Simulation summary

Bis(acetylacetonato)dicarbonylruthenium adsorbed on a full inhibitor layer of bis(dimethylamino)dimethylsilane (bound by SiMe2(NMe2)2 + H* → SiC4H12N* + C2H7N; 0.7 per nm²) on methylated amorphous SiO2 (a model of SiOCH), with 2.8 Si-CH3 and 1.4 OH per nm² (1.45 nm² cell) was studied in transition-state theory on optB88-vdW//r²SCAN+rVV10 (remark: not checked against measurements; one patch of a glass that a learned potential made; the slab may have a lower form; with estimated vibrations), where its Arrhenius activation energy for molecular desorption (250 °C) equals 0.99 eV, its base-10 logarithm of the rate constant for desorption of the intact molecule in s⁻¹ at 150 °C equals 6.9, its base-10 logarithm of the rate constant for desorption of the intact molecule in s⁻¹ at 250 °C equals 9.1 and its base-10 logarithm of the rate constant for desorption of the intact molecule in s⁻¹ at 350 °C equals 10.7.
Within harmonic transition-state theory on optB88-vdW//rev-vdW-DF2, the formation of AlBr* and N(CH3)2* from Al(N(CH3)2)Br* on the Al3Ta(110) surface terminated by aluminum (remark: the same calculation in rev-vdW-DF2 missed its lab check on barriers) is found to have a log10(k_1/s⁻¹), forward step, T = 200 °C of 1.3, a log10(k_1/s⁻¹), forward step, T = 300 °C of 3.4 and a log10(k_1/s⁻¹), forward step, T = 400 °C of 4.9.
a near-interface C dangling bond backed by three Si, SiO2 on 4H-SiC(1-100) (0.2 Å into the 4H-SiC from interface 1, total charge 0, reaction: C• + H2 → C-H + H) was studied in r²SCAN + transition-state theory with a kT/h prefactor (remark: one path at one site in one model; the same calculation in HSE06 missed its lab check), where its base-10 logarithm of the zero-point-corrected forward rate in s⁻¹ at 125 °C equals 7.5, its base-10 logarithm of the zero-point-corrected forward rate in s⁻¹ at 400 °C equals 9.9, its base-10 logarithm of the reverse rate constant (s⁻¹) including zero-point energy at 125 °C equals 8.8 and its base-10 logarithm of the reverse rate constant (s⁻¹) including zero-point energy at 400 °C equals 10.7.
A substitutional Ge dopant in fcc nickel was studied in PBEsol, where its m_loc (solute) equals 0.0 μB and its ΔM_tot (defective minus pristine cell) equals -2.8 μB.